Cu2SrO3 in Cmmm was studied in r2SCAN+U+rVV10, where its volume per atom equals 13 A^3/atom.

The (-112) surface of Ca2Sc4O7 in P-1 was studied in r²SCAN, where its workfunction equals 2.6 eV.

SnPt2O6 in P2/m was studied in HSE, where its calculated lowest direct bandgap equals 3.35 eV, its density equals 6.50 g/cm3 and its ΔE vs. competing phases equals 48 meV per atom.

Within r²SCAN, a TaC(10-12) slab in P63/mmc is found to have a workfunction of 4.7 eV. Experimentally, TaC (Fm-3m) has a work function of 3.7 eV (approximate, in vacuum).

B2 RuAl in Pm-3m was studied in G0W0@r2SCAN, where its τe at 2 eV (G₀W₀) equals 6.7 fs, its G₀W₀ IMFP for 2 eV electrons equals 3.5 nm, its G₀W₀ IMFP for 5 eV electrons equals 2.2 nm, its quasihole lifetime at 2 eV from one-shot GW equals 2.1 fs and its inelastic mean free path (IMFP) of 2 eV holes from G₀W₀ equals 0.7 nm.

BeLi2F4 in Cmcm was studied in HSE06, on the structure from r2SCAN, of the electrons alone, at long wavelengths, where its refractive index from the HSE06 hybrid functional equals 1.375 and its birefringence Δn calculated with HSE06 equals 0.004. As measured, BeLi2F4 (rhombohedral, R-3) has a refractive index of 1.3 and a size of the birefringence of 0.006.

CdLiBSe3 in Cc was studied in DD-RSH-CAM with spin-orbit coupling, where its calculated band gap equals 3.6 eV.

Y2O2Te in C2/c was studied in HSE, where its calculated band gap equals 2.2 eV.